DFT results

LuAP (LuAlO<sub>3</sub>) (space group R-3c, #167)
functional: r²SCAN
conduction-band density-of-states effective mass: 0.44 m_e
effective conduction band density of states (300 K): 7.4e+18 cm^-3
energy difference between the first and second conduction bands: 0.10 eV
effective mass of holes: 1.1 m_e
effective hole mass for density of states calculations: 1.7 m_e
hole effective density of states (Nv) at 300 K: 5.4e+19 cm^-3

V4S9Br4 (space group P4/nmm)
functional: r2SCAN+rVV10
conduction-band density-of-states effective mass: 6.0 m_e
effective conduction band density of states (300 K): 3.7e+20 cm^-3
energy offset of the next same-spin conduction band: 0.00 eV
effective mass of holes: 33 m_e
effective hole mass for density of states calculations: 13 m_e
hole effective density of states (Nv) at 300 K: 1.2e+21 cm^-3